Calculated properties

1. SiCl2 adsorbed on bare Si(100), with buckled dimers (p(2×2)), coverage 0.85 per nm², reacted: split into SiCl (on Si) and Cl (on Si), 1 Si-Cl bond opened: RPBE-D3//r²SCAN+rVV10 (remark: the same calculation in r2SCAN+rVV10 missed its lab check; other products may be lower) reactive adsorption energy relative to the gas-phase molecule (negative = exothermic) -2.55 eV
2. methylated amorphous SiO2 with 2.8 Si-CH3/nm² and 1.4 OH/nm² (model of SiOCH), reaction C8H18O3P* + H2 → OctPO3H2 + H* at a full inhibitor layer of octylphosphonic acid (bound by OctPO3H2 + OH* → PC8H18O3* + H2O; 0.7 per nm²), 1.45 nm² supercell, gas pressure 10 Pa: transition-state theory on ωB97M-V//r²SCAN+rVV10 (remark: r2SCAN+rVV10 missed its lab check on layers' densities and losses; crowded by its periodic images; one patch of a glass that a learned potential made; the slab may have a lower form) Arrhenius activation energy at 250 °C, relative to the adsorbed state 1.70 eV, log10 of the rate constant from the adsorbed state in s⁻¹ at 250 °C -5.7, log10 of the back-reaction rate constant in s⁻¹ at 250 °C 7.3, log10 of the reaction probability per impingement at T = 250 °C -18.0
3. InGaZnO4 (indium gallium zinc oxide) [P2/m], Ga-site Ir, cation-ordered cell, M = 0 μB at charge +2, M = 1 μB at charge +1: HSE06 hybrid DFT (2+/1+) thermodynamic transition level above the valence band edge 1.34 eV, (2+/1+) thermodynamic transition level below the conduction band edge 1.68 eV
4. monoclinic HfO2, Hf-site W, charge -1, spin 3/2, about C1 symmetry, nucleus: W with 7 O at 2.03 to 2.72 Å, part of the defect and with the most spin: DD-PBE0 on HSE06 geometries net spin within the atom's Voronoi cell 2.244 electrons
5. CHCHCHCHCH/PtSi(011), Si-terminated, axes b < a < c: rev-vdW-DF2 net charge of the adsorbed species by Bader analysis -1.45 e, work function shift on adsorption at 1 adsorbate per 1.58 nm² -0.34 eV, harmonic ν_max of the adsorbate 3036 cm-1
6. (2×2)-O/Ru(0001) (0.25 ML, hcp hollow), surface Ru atom (bonded to 9 Ru, and to 2 C of the adsorbate; 1.1 Å below the adsorbate-free surface's top heavy atom; one of 2 alike) beside the adsorbed product of the step RuCp2 → Ru(C5H5)* + C5H5*, coverage = 0.99/nm2: PBEsol ΔSCF on r²SCAN+rVV10 geometries (remark: its lab check passed, but had no case like this; the product may have lower forms) E_B(Ru 3d5/2) (E_F = 0, calibrated to one experimental line) 279.82 eV, binding energy offset of the ruthenium 3d5/2 photoemission peak from the substrate's own peak -0.17 eV
7. subsurface interstitial F under the stepped Mo(321) surface, the most weakly bound atom of an adsorbed layer of 5.4 F atoms/nm² (3 per cell), with the others left on the surface, most stable site up to 2.15 Å deep: RPBE on rescaled rev-vdW-DF2 geometries (remark: the same calculation in rev-vdW-DF2 missed its lab check on pure metals) relative energy vs. surface F 5.58 eV
8. sapphire (Al2O3), complex formed by an Al vacancy and Al-site C, charge 0, spin 1, about C1 symmetry, nucleus: Al with 6 O at 1.89 to 1.95 Å, part of the defect, 3.71 Å from the atom with the most spin: r²SCAN on HSE06 geometries (remark: the ground state is unsure; the isotropic part lacks core polarization) ²⁷Al isotropic hyperfine coupling constant -0.24 MHz, ²⁷Al anisotropic hyperfine constant b (A∥ = a + 2b) 0.20 MHz